Simulation summary

We ran RPBE//rev-vdW-DF2 on the surface reaction CCHCHCCCH2CH2CO_ads → CCH2CH2CO_ads + CCHCHC_ads over Ru(0001) (remark: not checked against measurements) and found that its reaction energy E_rxn, non-interacting separate adsorbates is -0.73 eV. We ran harmonic transition-state theory on RPBE//rev-vdW-DF2 on the reaction Al(CH3CH(CH2)CH3)2(EtCp)* → Al(CH3CH(CH2)CH3)(EtCp)* + CH3CH(CH2)CH3* on Al/Ni-terminated NiAl(110) and found that its log10 of the reverse rate constant in s⁻¹ at 300 °C, per site at unit coverages is 6.3 and its log10 of the reactive sticking coefficient at 300 °C is -16.6. We ran dielectric-dependent r2SCAN hybrid on r2SCAN geometries on substitutional V on the Si site at the Si-core 30° Shockley partial in the basal plane of SiC in P63mc (4H polytype, Burgers vector 1/3⟨1-100⟩, line along ⟨11-20⟩, glide plane (0001), core structure: glide set, with its core atoms paired along the line, one defect per 12.3 Å of line) (remark: the same calculation in r2SCAN missed its lab check in Si) and found that its defect–dislocation binding energy for q = 0, positive for attraction is 0.67 eV. We ran r2SCAN meta-GGA on an In atom (with a share of the trapped electrons; neighbours O at 2.13, 2.14, 2.16, 2.32 and 2.38 Å; nearest metal In at 2.95 Å; 2.51 Å from the defect) at interstitial H (charge -1; as a hydroxyl; nearest metals In at 2.5 Å, Zn at 2.6 Å, In at 2.6 Å, Ga at 2.8 Å and Zn at 2.8 Å) in a-InGaZnO4 (cooling rate 3 K/ps) (remark: such values missed their lab check, which had only other elements; a learned potential made the glass; it may ionize in a larger cell; metals trap two of the electrons, and in HSE06 such forms are almost never as stable as charge +1) and found that its ¹¹⁵In NMR quadrupolar coupling parameter C_Q is 269 MHz and its η (EFG) is 0.68. We ran dielectric-dependent range-separated hybrid r2SCAN on free-standing 1T-PtSe2 monolayer with I at the Se site (remark: such values missed their lab check) and found that its (+1/0) charge transition level above the VBM is 1.24 eV, its (+1/0) charge transition level below the CBM is 1.23 eV, its ε(+1/0) vs. vacuum is -5.20 eV, its (0/-1) charge transition level above the VBM is 2.12 eV, its (0/-1) charge transition level below the CBM is 0.35 eV and its ε(0/-1) vs. vacuum is -4.32 eV. When Sn_6 on graphene (without surface reaction) is calculated with rev-vdW-DF2 (remark: the same calculation in r2SCAN+rVV10 missed its lab check), the energy of the heaped or upright form less the flat-lying form is -1.24 eV. When the reaction H(g) + H* → H2(g) (abstraction by a radical) at a surface Ga atom on H-terminated GaN(0001) (75% H coverage of the top-layer atoms, lateral cell area 1.05 nm²) is calculated with RPBE//r2SCAN+rVV10 (remark: not checked against measurements), the E(separated products) − E(separated reactants) is -1.25 eV, the E(adsorbed products) − E(separated reactants), before desorption is -1.21 eV and the energy of desorption of the gaseous product is -0.04 eV. When CFC(O)O on Ir(111) is calculated with rev-vdW-DF2 (remark: this method missed its lab check), the formation energy referenced to gas-phase H2O, CH4, HF and H2 is 3.68 eV.